ordered Sn$_{1.5}$Ge$_{0.5}$SiN$_4$ (space group Pm, #6) was studied in HSE06@PBE, where its computed lowest direct bandgap equals 2.567 eV.